Calculated properties

Compound, Space group, Case, Functional, Density of electronic states g(E) within roughly 0.4 eV on either side of the Fermi level [states/eV per atom]
LaTa2Ir2, "I4/mmm, #139", "iridium-site cobalt (CoIr), sublattice concentration 1/10", HSE06 hybrid DFT, 0.500